Computed values

1. NiCu5 [#12], under biaxial strain of +2% in the (001) plane, other dimensions fixed: DFT-r2SCAN mean distance to the nearest neighbour 2.527 Å, shortest distance from Ni to its first shell of neighbours 2.523 Å, longest distance from Ni to its first shell of neighbours 2.567 Å
2. Al5PAs4 [I-4], on the lattice of Ga5PAs4: DFT (LDA) mean distance to the nearest neighbour 2.387 Å, mean distance from the Al site to its 4 nearest neighbours 2.410 Å
3. Ir6Pt [R-3m], +1% uniaxial strain along [0001], other dimensions held: DFT-PBE mean distance to the nearest neighbour 2.732 Å, shortest distance from Pt to its first shell of neighbours 2.745 Å, longest distance from Pt to its first shell of neighbours 2.825 Å
4. Ti2NbN3 [#164], under uniaxial strain of +1.5% in the [0001] direction, other dimensions fixed: DFT-PBE mean distance to the nearest neighbour 2.147 Å, shortest distance from Ti to its first shell of neighbours 2.129 Å, longest distance from Ti to its first shell of neighbours 2.147 Å
5. Pb2Mn2PAs [#99], with the lattice vectors of Na2Mn2PAs: DFT-PBE mean distance to the nearest neighbour 2.562 Å, mean distance from the Pb site to its 13 nearest neighbours 3.292 Å
6. AlSc4N5 [I4/m], +1.5% uniaxial strain along [001], other dimensions held: DFT-PBEsol mean distance to the nearest neighbour 2.155 Å, shortest distance from Sc to its first shell of neighbours 2.183 Å, longest distance from Sc to its first shell of neighbours 2.266 Å
7. HfRuN2 [#187], with the lattice vectors of HfZrN2: DFT-PBEsol mean distance to the nearest neighbour 2.262 Å, mean distance from the Ru site to its 6 nearest neighbours 2.268 Å
8. magnesium germanium nitride [#156], under uniaxial strain of +3% in the [0001] direction, other dimensions fixed: DFT-r2SCAN mean distance to the nearest neighbour 1.885 Å, shortest distance from Mg to its first shell of neighbours 1.999 Å, longest distance from Mg to its first shell of neighbours 2.227 Å
9. ordered Hf0.75Zr0.25O2 [#38], under uniaxial strain of +1.6% in the [100] direction, other dimensions fixed: DFT-PBEsol mean distance to the nearest neighbour 2.077 Å, shortest distance from Zr to its first shell of neighbours 2.070 Å, longest distance from Zr to its first shell of neighbours 2.092 Å
10. LiGaTe2 [R3m], on the lattice of LiAlTe2: DFT-PBEsol mean distance to the nearest neighbour 2.590 Å, mean distance from the Ga site to its 4 nearest neighbours 2.692 Å
11. rubidium silicofluoride [#225], under uniaxial strain of +1% in the [111] direction, other dimensions fixed: DFT-PBEsol mean distance to the nearest neighbour 1.992 Å, shortest distance from Rb to its first shell of neighbours 3.002 Å, longest distance from Rb to its first shell of neighbours 3.023 Å
12. half-Heusler IrMnSb, under uniaxial strain of +2.4% in the [001] direction, other dimensions fixed: DFT-PBEsol mean distance to the nearest neighbour 2.632 Å, shortest distance from Sb to its first shell of neighbours 2.632 Å, longest distance from Sb to its first shell of neighbours 2.632 Å
13. rutile iron difluoride, +1.12% [110]/[001] shear strain: DFT-PBE mean distance to the nearest neighbour 1.995 Å, shortest distance from F to its first shell of neighbours 1.995 Å, longest distance from F to its first shell of neighbours 2.159 Å
14. Ru2Pt [#12], +2.25% [001]/[010] shear strain: DFT-r2SCAN mean distance to the nearest neighbour 2.615 Å, shortest distance from Pt to its first shell of neighbours 2.665 Å, longest distance from Pt to its first shell of neighbours 2.838 Å
15. tantalum(IV) selenide, sheet, uniaxial strain εyy = -1%, y in-plane and ⊥ shortest lattice vector: DFT-PBEsol mean distance to the nearest neighbour 2.578 Å, height between the outermost atoms 3.346 Å, shortest distance from Se to its first shell of neighbours 2.578 Å, longest distance from Se to its first shell of neighbours 2.588 Å, transverse strain in the plane 0.393 %
16. cassiterite (tin(IV) oxide), under biaxial strain of +1.5% in the (001) plane, other dimensions fixed: DFT-PBE mean distance to the nearest neighbour 2.101 Å, shortest distance from Sn to its first shell of neighbours 2.101 Å, longest distance from Sn to its first shell of neighbours 2.131 Å